First-principles data

Task: estimate the r²SCAN+rVV10 result for melt-quenched amorphous silicon-carbon-nitrogen-hydrogen (55 at.% Si, 12 at.% C, 28 at.% N and 5 at.% H, 2.424 g/cc) (remark: a learned potential made the glass).
Answer: ion-clamped dielectric constant 7.84 and static permittivity ε_s 11.7

Q: What does r²SCAN+rVV10 give for amorphous Si40Al31Hf29 oxynitride with 13% N (remark: a learned potential made the glass)?
A: The ion-clamped dielectric constant is 3.20 and the static permittivity ε_s is 9.46.

Task: estimate the r²SCAN+rVV10 result for melt-quenched amorphous Hf0.39Al0.21La0.2Ti0.2O1.79 (remark: a learned potential made the glass).
Answer: ion-clamped dielectric constant 4.22 and static permittivity ε_s 18.2

Task: estimate the r²SCAN+rVV10 result for melt-quenched amorphous AlLaOx (Al:La = 82:18) (remark: a learned potential made the glass).
Answer: ion-clamped dielectric constant 3.14 and static permittivity ε_s 12.8